DFT results

r²SCAN+rVV10 gives a free-standing HfO2 slab (parent phase: tetragonal P42/nmc, orientation: (110), cation layers: 6) (indexed on a 3.6 × 3.6 × 5.2 Å cell, with 1 HF taken up on each face per 26 Å² cell) (remark: not checked against measurements; it may have no barrier to the lower form; only metastable) a mean bond length of F bound to 2 cations (at the surface) of 2.11 Å, a mean Bader charge of F bound to 2 cations (at the surface) of -0.75 e, a mean bond length of O bound to 2 cations (at the surface) of 1.99 Å, a mean Bader charge of O bound to 2 cations (at the surface) of -1.23 e, a mean bond length of O bound to 3 cations (at the surface) of 2.16 Å and a mean Bader charge of O bound to 3 cations (at the surface) of -1.35 e.

r²SCAN+rVV10 predicts that an isolated slab with 6 metal-atom layers built from bulk ferroelectric Pca21 ZrO2 in the (010) orientation (polar axis c, with 2 × (O replaced by 2 F) on each face per 27 Å² cell) (remark: not checked against measurements; it may have no barrier to the lower form; only metastable) has a mean bond length of F bound to 2 cations (at the face with the lower vacuum level) of 2.14 Å and a mean Bader charge of F bound to 2 cations (at the face with the lower vacuum level) of -0.75 e.